DFT results

rutile SnO2 (P42/mnm), Sb on Sn's site next to Zn on Sn's site, charge 0, spin 1/2, about Cs symmetry, nucleus: Sn with 6 O at 2.06 to 2.08 Å, 4.8 Å from the atom with the most spin, mean of 2 alike / DD-PBE0 on HSE06 geometries (remark: the isotropic part lacks core polarization) / a<sub>iso</sub>(¹¹⁹Sn): 12.1 MHz / ¹¹⁹Sn dipolar hyperfine coupling T (A∥ = a<sub>iso</sub> + 2T): -0.79 MHz